Simulation summary

PET-OMAD-S (machine-learned potential) run on Ge6PbSi (I-4), +2% biaxial strain in the (001) plane finished: lowest zone-centre optic mode frequency (negative when imaginary) = 55.40 1/cm